Calculated properties

| crystal | symmetry | case | method | remark | formation energy [eV] |
|---|---|---|---|---|---|
| Li6CuB4O10 | P1 | neutral Li vacancy (site 6 of 6), 42-atom cell, from the pure elements | r²SCAN | - | 3.00 |
| CoPd5As | No. 123 | Pd_As (q = 0) center, 28-atom supercell, elemental reference states | GGA-PBEsol | - | 2.91 |
| VPd4Cu3 | No. 51 | Pd_V (q = 0) center, 32-atom supercell, elemental reference states | GGA-PBEsol | doubtful: the cells may be in different spin or electronic states, so their differences needn't come from the stated change | 0.24 |
| Zr2AuAg | No. 99 | Zr_Ag (q = 0) center, 32-atom supercell, elemental reference states | GGA-PBEsol | - | 1.06 |
| LiLa2FeO6 | R-3 | neutral Li interstitial, 40-atom cell, from the pure elements | GGA-PBEsol | not the ground state | -0.29 |
| TlCoCl3 | No. 194 | Tl_Co (q = 0) center, 30-atom supercell, elemental reference states | r²SCAN | - | 1.25 |
| ordered CaAuAs0.5Sb0.5 | No. 156 | V_Sb (q = 0) center, 24-atom supercell, elemental reference states | r²SCAN | doubtful | 1.16 |
| PdAg | P-6m2 | neutral N interstitial, 36-atom cell, Pd-rich | TM | doubtful: it includes the strain energy of another functional's geometry | 1.83 |
| CaFeO3 | Pnma | neutral O vacancy (4-fold site), 40-atom cell, from the pure elements | HSE | doubtful: it includes the strain energy of another functional's geometry | 0.03 |
| In3Ga3P2As4 | No. 156 | V_In (q = 0) center (next to 1 As and 3 P), 48-atom supercell, elemental reference states | HSE | doubtful: it includes the strain energy of another functional's geometry | 4.60 |
| NbMo3S3Se5 | No. 8 | V_Se (q = 0) center (site 5 of 5), 24-atom supercell, elemental reference states | r2SCAN-L | doubtful: it includes the strain energy of another functional's geometry | 2.79 |
| Ga4Al3P4As3 | No. 160 | V_Al (q = 0) center (site 1 of 3), 42-atom supercell, elemental reference states | GGA-PBEsol | doubtful: it relaxed to a cell whose proportions differ from the given one's by over 8% | 4.89 |